First-principles data

Compound; Case; Functional; Remark; Standard reduction potential vs SHE [V]
aqueous half-reaction [TeOF2(OH)3]⁻ + 2 H⁺ + 2 e⁻ ⇌ [TeF2(OH)3]⁻ + H2O; -; DLPNO-CCSD(T)/CBS//B3LYP-D4 plus ωB97M-V/SMD solvation with no outer waters; "the same calculation in ωB97M-V/SMD missed its lab check; the method's mean absolute error on like measurements is 0.29 V"; 0.98
aqueous half-reaction [SbOF4(OH)]²⁻ + 2 H⁺ + 2 e⁻ → [SbF4(OH)]²⁻ + H2O; -; ωB97M-V/SMD//B3LYP-D4 with 12 explicit outer waters plus a DLPNO-CCSD(T) correction found without them; the method's mean absolute error on like measurements is 0.08 V; 0.50
aqueous half-reaction [TiOCl2(OH)2]²⁻ + H2O + H⁺ + e⁻ ⇌ [TiCl2(OH)3(H2O)]²⁻; -; r²SCAN-D4/SMD//B3LYP-D4 with no outer waters; "the same calculation in ωB97M-V/SMD missed its lab check; the method's mean absolute error on like measurements is 0.26 V"; -0.96
the aqueous half-reaction [WOF2(OH)2]⁻ + H2O + e⁻ ⇌ [WF2(OH)4]²⁻; -; ωB97M-V/SMD//B3LYP-D4 with no outer waters and a literature proton hydration energy; "this method missed its lab check; the method's mean absolute error on like measurements is 0.49 V"; -1.56
aqueous [WO2F4]²⁻/³⁻ couple; -; LC-ωPBE-D3(BJ)/SMD//B3LYP-D4 with no outer waters and a literature proton hydration energy; "the same calculation in ωB97M-V/SMD missed its lab check; the method's mean absolute error on like measurements is 0.44 V"; -2.01
half-cell reaction [CeF3(H2O)5]⁺(aq) + e⁻ ⇌ [CeF3(H2O)4](aq) + H2O in water; -; PBE0-D3(BJ)/SMD//B3LYP-D4 with 12 explicit outer waters; the method's mean absolute error on like measurements is 0.19 V; 1.43
aqueous half-reaction [TiF(OH)4]⁻ + H2O + H⁺ + e⁻ → [TiF(OH)3(H2O)2]⁻; -; LC-ωPBE-D3(BJ)/SMD//B3LYP-D4 with no outer waters; "the same calculation in ωB97M-V/SMD missed its lab check; the method's mean absolute error on like measurements is 0.44 V"; -0.51
aqueous half-reaction [TiF2(OH)2(H2O)2] + e⁻ ⇌ [TiF2(OH)2(H2O)2]⁻; -; PBE0-D3(BJ)/SMD//B3LYP-D4 with no outer waters and a literature proton hydration energy; "the same calculation in ωB97M-V/SMD missed its lab check; the method's mean absolute error on like measurements is 0.38 V"; -1.06
the aqueous half-reaction [CuF3(H2O)3] + e⁻ ⇌ [CuF3(H2O)]⁻ + 2 H2O; -; ωB97M-V/SMD//B3LYP-D4 with no outer waters and a literature proton hydration energy; "this method missed its lab check; the method's mean absolute error on like measurements is 0.49 V"; 2.66
half-reaction [WOCl(OH)3(H2O)]⁻(aq) + e⁻ ⇌ [WCl(OH)5]²⁻(aq); -; ωB97M-V/C-PCM//B3LYP-D4 with no outer waters and a literature proton hydration energy; the same calculation in ωB97M-V/SMD missed its lab check; -1.57
single-electron reduction of the [Co(C2O4)(H2O)4]⁺ cation to its neutral form in water; ligand, in any protonation state: oxalate; r²SCAN-D4/SMD//B3LYP-D4 with 12 explicit outer waters; the method's mean absolute error on like measurements is 0.30 V; 0.77
aqueous redox couple [WOF4(H2O)]⁻/[WF4(OH)(H2O)]⁻, written as [WOF4(H2O)]⁻ + H⁺ + e⁻ ⇌ [WF4(OH)(H2O)]⁻; -; ωB97M-V/SMD//B3LYP-D4 with 12 explicit outer waters; the method's mean absolute error on like measurements is 0.19 V; -0.66
aqueous [WOF3(H2O)2]/[WF3(OH)2(H2O)]⁻ redox couple; -; ωB97M-V/SMD//B3LYP-D4 with no outer waters and a literature proton hydration energy; "this method missed its lab check; the method's mean absolute error on like measurements is 0.49 V; a species may have a lower form"; -0.86
the aqueous half-reaction [TeOF4(OH)]⁻ + 2 H⁺ + 2 e⁻ ⇌ [TeF4(OH)]⁻ + H2O; -; ωB97M-V/SMD//B3LYP-D4 with 12 explicit outer waters plus a DLPNO-CCSD(T) correction found without them; the method's mean absolute error on like measurements is 0.08 V; 1.16
single-electron reduction of neutral [Cu(C4H4O5)(H2O)5] to [Cu(C4H4O5)(H2O)3]⁻ with dissociation of 2 H2O (aq); ligand, in any protonation state: L-malate; r²SCAN-D4/SMD//B3LYP-D4 with no outer waters and a literature proton hydration energy; "the same calculation in ωB97M-V/SMD missed its lab check; the method's mean absolute error on like measurements is 0.26 V"; -0.13
coupled transfer of 2 e⁻ and 2 H⁺ to the [TeOF(OH)4]⁻ anion in water to form [TeOF(OH)2]⁻ plus 2 H2O; -; r²SCAN-D4/SMD//B3LYP-D4 with no outer waters; "the same calculation in ωB97M-V/SMD missed its lab check; the method's mean absolute error on like measurements is 0.26 V"; 0.91
aqueous half-reaction [Ru(NH3)2(H2O)4]⁴⁺ + e⁻ ⇌ [Ru(NH3)2(H2O)4]³⁺; -; PBE0-D3(BJ)/SMD//B3LYP-D4 with 12 explicit outer waters; the method's mean absolute error on like measurements is 0.19 V; 1.81
coupled transfer of 2 e⁻ and 2 H⁺ to the [GeCl3(OH)2]⁻ anion in water to form [GeCl3]⁻ plus 2 H2O; -; PBE0-D3(BJ)/SMD//B3LYP-D4 with no outer waters; "the same calculation in ωB97M-V/SMD missed its lab check; the method's mean absolute error on like measurements is 0.38 V"; 0.15
aqueous half-reaction [WOF2(OH)2]⁻ + H2O + H⁺ + e⁻ → [WF2(OH)3(H2O)]⁻; -; PBE0-D3(BJ)/SMD//B3LYP-D4 with no outer waters; "the same calculation in ωB97M-V/SMD missed its lab check; the method's mean absolute error on like measurements is 0.38 V"; -1.19
aqueous reduction half-cell reaction [VOF(OH)(H2O)3] + H⁺ + e⁻ ⇌ [VF(OH)2(H2O)3]; -; ωB97M-V/SMD//B3LYP-D4 with 12 explicit outer waters; "the method's mean absolute error on like measurements is 0.19 V; a structure keeps a stray imaginary mode"; 0.68
aqueous reduction half-cell reaction [WOF2(OH)(H2O)2] + H⁺ + e⁻ ⇌ [WF2(OH)2(H2O)2]; -; r²SCAN-D4/SMD//B3LYP-D4 with 12 explicit outer waters; the method's mean absolute error on like measurements is 0.30 V; -1.02
aqueous half-reaction [GeF(OH)5]²⁻ + 2 H⁺ + 2 e⁻ → [GeOF(OH)]²⁻ + 3 H2O; -; r²SCAN-D4/SMD//B3LYP-D4 with 12 explicit outer waters; the method's mean absolute error on like measurements is 0.30 V; -0.46
aqueous half-reaction [TiF3(OH)2]⁻ + H2O + H⁺ + e⁻ → [TiF3(OH)(H2O)2]⁻; -; PBE0-D3(BJ)/SMD//B3LYP-D4 with 12 explicit outer waters; the method's mean absolute error on like measurements is 0.19 V; -0.08
aqueous half-reaction [PtCl(OH)5]²⁻ + 2 H⁺ + 2 e⁻ → [PtCl(OH)3]²⁻ + 2 H2O; -; DLPNO-CCSD(T)/CBS//B3LYP-D4 plus ωB97M-V/SMD solvation with no outer waters; "the same calculation in ωB97M-V/SMD missed its lab check; the method's mean absolute error on like measurements is 0.29 V"; 0.92